Simulation summary

Compound	Symmetry	Method	Solar absorptance of a flat surface [%]	Luminous transmittance in daylight (200 nm film) [%]	Ep,mid/Ep,max of the three principal plasma energies	Reflectance at 555 nm [%]	Plasmonic figure of merit −ε′/ε″ at 555 nm	Polarization contrast in reflectance at 555 nm [points]
O2 P1 Ti3	P-3m1, no. 164	r2SCAN	32	0.0	0.74	65	0.85	8